Computed values

MgTi3Co4 in R-3m was studied in DFT (PBEsol), where its calculated bandgap equals 0.0 eV.